{"compound": "ε-TiO", "system": "Ca incorporated on the Ti sublattice (6-fold site), 1 of 18 replaced", "method": "r2SCAN meta-GGA", "substitution energy E_sub [eV]": 0.82}
{"compound": "BSe", "system": "Si incorporated on the B sublattice in a sheet, 1 of 32 replaced", "method": "MACE-MPA-0 (machine-learned potential)", "substitution energy E_sub [eV]": 0.46}
{"compound": "Rb₂MgCdF₆", "space_group": "P4/mmm, no. 123", "system": "Zn incorporated on the Cd sublattice, 1 of 4 replaced", "method": "MACE-MPA-0 (machine-learned potential)", "substitution energy E_sub [eV]": -0.46}
{"compound": "Ga₂Al₃", "space_group": "R-3m, no. 166", "system": "Pb incorporated on the Al sublattice (next to 6 Al and 6 Ga), 1 of 21 replaced", "method": "PET-OMat-S (machine-learned potential)", "substitution energy E_sub [eV]": 0.85}
{"compound": "CaYNi₂As₂", "space_group": "P-3m1, no. 164", "system": "Zr incorporated on the Ca sublattice, 1 of 4 replaced", "method": "r2SCAN meta-GGA", "substitution energy E_sub [eV]": 0.31}
{"compound": "Ba₃Ta₂O₇", "space_group": "I4/mmm, no. 139", "system": "Y incorporated on the Ta sublattice, 1 of 4 replaced", "method": "r2SCAN meta-GGA", "substitution energy E_sub [eV]": -2.92}
{"compound": "wolframite-type ScNbO4", "space_group": "P2/c", "system": "Ba substituting for Sc, 1 in 4", "method": "HSE06 hybrid DFT", "substitution energy E_sub [eV]": 5.87}
{"compound": "wolframite-type MgMoO₄", "system": "Sn incorporated on the Mg sublattice, 1 of 4 replaced", "method": "HSE06 hybrid DFT", "substitution energy E_sub [eV]": 4.66}
{"compound": "Ag₂Bi₂O₂SSe", "space_group": "P4mm, no. 99", "system": "Te incorporated on the S sublattice, 1 of 4 replaced", "method": "rVV10", "substitution energy E_sub [eV]": 0.69}
{"compound": "chalcopyrite ZnSnAs₂", "system": "Ta incorporated on the Zn sublattice, 1 of 8 replaced", "method": "PET-OMat-S (machine-learned potential)", "substitution energy E_sub [eV]": 1.98}
{"compound": "δ-FeAl₃Si₂", "space_group": "Pbcn, no. 60", "system": "Ga incorporated on the Al sublattice (10-fold site), 1 of 12 replaced", "method": "r2SCAN+rVV10", "remark": "doubtful: it includes the strain energy of another functional's geometry", "substitution energy E_sub [eV]": 0.26}
{"compound": "HfTiS₂Se₂", "space_group": "C2/m, no. 12", "system": "N incorporated on the S sublattice, 1 of 12 replaced", "method": "HSE06+D3(BJ)", "substitution energy E_sub [eV]": 1.57}
{"compound": "In₃Bi₃Se₈", "space_group": "R-3m, no. 166", "system": "Si incorporated on the Bi sublattice, 1 of 6 replaced", "method": "r2SCAN+SOC", "remark": "doubtful: it includes the strain energy of another functional's geometry", "substitution energy E_sub [eV]": 0.75}
{"compound": "Zr5Sb3Se", "space_group": "P63/mcm", "system": "P substituting for Se, 1 in 4", "method": "r2SCAN meta-GGA", "substitution energy E_sub [eV]": -0.49}
{"compound": "Sr3CaO4", "space_group": "Cmmm", "system": "S substituting for O (next to 2 Ca and 4 Sr), 1 in 16", "method": "WC", "remark": "doubtful: it includes the strain energy of another functional's geometry", "substitution energy E_sub [eV]": 2.55}
{"compound": "Cr₄Fe₅", "space_group": "I4/mmm, no. 139", "system": "vanadium incorporated on the Cr sublattice, 1 of 12 replaced", "method": "r2SCAN+rVV10", "remark": "doubtful: the cells may be in different spin or electronic states, so their differences needn't come from the stated change", "substitution energy E_sub [eV]": -1.11}
{"compound": "Mg₂Rh₅GaB₂", "space_group": "P4/mbm, no. 127", "system": "Zn incorporated on the Ga sublattice, 1 of 4 replaced", "method": "r2SCAN meta-GGA", "substitution energy E_sub [eV]": 0.71}
{"compound": "Pb₈S₃Se₃Te₂", "space_group": "Pm, no. 6", "system": "In incorporated on the Pb sublattice (site 1 of 8), 1 of 16 replaced", "method": "DFT (PBEsol)", "substitution energy E_sub [eV]": 0.56}
{"compound": "C14 HfMn₂", "space_group": "P6₃/mmc, no. 194", "system": "Zr incorporated on the Hf sublattice, 1 of 12 replaced", "method": "DFT (PBEsol)", "remark": "doubtful: the cells may be in different spin or electronic states, so their differences needn't come from the stated change", "substitution energy E_sub [eV]": 0.21}
{"compound": "Pt₉Sn₂Sb", "space_group": "P4/mmm, no. 123", "system": "Ir incorporated on the Pt sublattice (site 2 of 4), 1 of 18 replaced", "method": "HSE06 hybrid DFT", "substitution energy E_sub [eV]": 0.59}
{"compound": "ZnGePAs", "space_group": "I2₁2₁2₁, no. 24", "system": "Sn incorporated on the Ge sublattice, 1 of 8 replaced", "method": "DFT-LDA", "remark": "doubtful: it includes the strain energy of another functional's geometry", "substitution energy E_sub [eV]": 0.13}
{"compound": "MgSnGe₂O₆", "space_group": "R3, no. 146", "system": "Ga incorporated on the Ge sublattice (site 2 of 2), 1 of 8 replaced", "method": "WC", "remark": "doubtful: it includes the strain energy of another functional's geometry", "substitution energy E_sub [eV]": -0.73}
{"compound": "WIr3", "space_group": "Pm-3m", "system": "Ta substituting for W, 1 in 8", "method": "HSE06 hybrid DFT", "remark": "doubtful: it includes the strain energy of another functional's geometry", "substitution energy E_sub [eV]": -2.21}
{"compound": "Sn₃Ge₂Si₇", "space_group": "P3m1, no. 156", "system": "Al incorporated on the Si sublattice (site 7 of 7), 1 of 21 replaced", "method": "r2SCAN+SOC", "remark": "doubtful: it includes the strain energy of another functional's geometry", "substitution energy E_sub [eV]": 0.52}